compound  space group  case  theory  remark  result
ion-pair production in the gas phase (e + FeI₂ → FeI⁺ + I⁻ + e)  -  -  ωB97M-V//ωB97X-D3(BJ)  not checked against measurements  Eth (thermochemical, 0 K) 8.01 eV
monoclinic hafnia  -  Coᵢ center, charge +3, spin 1, about Ci symmetry, nucleus: Hf with 7 O at 2.01 to 2.30 Å, 4.72 Å from the atom with the most spin, mean of 2 alike  PBEsol on HSE06 geometries  hardly checked against measurements for such a metal; another electronic state than HSE06's; the isotropic part lacks core polarization  isotropic hyperfine coupling constant of ¹⁷⁷Hf 0.46 MHz; ¹⁷⁷Hf anisotropic hyperfine parameter b (A∥ = a + 2b) 0.59 MHz
a-InGaZnO₄ (cooling rate 270 K/ps)  -  O atom (bonded to 1 In, 1 Ga and 2 Zn at 1.84 to 2.46 Å), quenched, defect-free, sample ID 2  DFT-r2SCAN  such values missed their lab check; a learned potential made the glass  ¹⁷O C_Q 2.94 MHz; electric field gradient asymmetry parameter 0.46
gas-phase reaction AlH2(CH3CH(CH3)O) → AlH2(CH3CHO) + CH3  -  -  RPBE//PBE0-D3(BJ)  not checked against measurements  heat of reaction, ΔH, at 298 K 303.5 kJ mol⁻¹
gaseous Ir(acac)(CO)  -  name: (acetylacetonato)(carbonyl)iridium  r²SCAN-D4//ωB97X-D3(BJ)  not checked against measurements; an electronic state is unsure  VDE (anion) 2.26 eV
O on N's site in a stack of amorphous Ta2O5 between TiN(001) electrodes with 5.2 more O per nm²  -  4.3 Å inside the electrode from interface 1, at a site bonded to 6 Ti, 8.6×10¹³ per cm²  DFT-PBEsol  one site in one model  Bader charge on O -1.41 e
gaseous Mo(O2CH)2  -  name: bis(formato)molybdenum  ωB97M-V//ωB97X-D3(BJ)  -  energy of the optimised cation relative to the vertically ionised molecule -0.61 eV
zinc-blende AlAs  F-43m  Sb on Al's site, charge +2, no free-carrier scattering, 1e20 defects/cm³, 300 K, relaxation-time approximation  PBEsol (partly with r²SCAN force constants) + T-matrix and Boltzmann transport  the same calculation in r2SCAN missed its lab check on dopants that give free carriers; the defect's scattering is probably a little low; from a small supercell, whose images affect the defect strongly  phonon frequency at 50% cumulative lattice thermal conductivity 1.5 THz; phonon mean free path ℓ at which the normalised accumulated κ is 50% 210 nm
reaction 3 MoO2Br2(g) + 4 CO(g) → Mo(s) + 2 MoOBr3(g) + 4 CO2(g)  -  -  RPBE//rev-vdW-DF2  this method missed its lab check, putting depositions too far uphill  ΔEel for the reaction -2.00 eV; Gibbs free energy change at 200 °C for gaseous reactants and products each at 1 bar -0.85 eV; Gibbs free energy change at 300 °C for gaseous reactants and products each at 1 bar -0.67 eV; Gibbs free energy change at 400 °C for gaseous reactants and products each at 1 bar -0.49 eV
cluster of 5 Ir atoms on the bare TiN(100) surface  -  most stable 3D or vertical isomer  r²SCAN+rVV10  -  min. d(Ir–Ir), intracluster 2.58 Å; shortest interatomic distance to N in the surface 1.96 Å; Bader net charge on the supported cluster (positive = electron-deficient) -1.80 e; total Hirshfeld spin moment of the cluster 0.0 Bohr magnetons; adhesion energy relative to the free cluster frozen in its supported geometry (positive = bound) 12.68 eV
FE BaTiO₃ (tetragonal, P4mm, (001) orientation) contacted on both sides by TiN(001) electrodes shorted together  -  17 cation planes thick, ending in TiO2, rock-salt TiN strained to fit the film, abrupt single-domain model  TASK on r²SCAN+rVV10 geometries  the same calculation in HSE06 missed its lab check; the electrode is strained by up to 6.1%; carriers spilled into the film in r2SCAN+rVV10, so barriers and fields reflect a pinned band edge, not the interface  conduction-band offset from the electrode Fermi level (P away from the interface) -0.04 eV; Schottky barrier for electrons ΦBn (P toward the contact) -0.23 eV; EF − EV at the interface that the polarisation points away from 2.65 eV; hole Schottky barrier height with polarization pointing toward the interface 2.84 eV
beta-gallium(III) oxide  -  Fe_Ga center, octahedral Ga site, charge +2, 3 unpaired electrons  DFT-PBEsol  sensitive to a small gap between the defect's levels  Fe–O stretching force constant for the 2 nearest O neighbors 9.3 eV/Å²; spring constant for stretching between iron and the 3rd closest oxygen atom 7.5 eV/Å²; spring constant along the line from iron to the 4th closest oxygen atom 5.0 eV/Å²; bond-stretching force constant k between Fe and its 5th through 6th closest O atoms 2.7 eV/Å²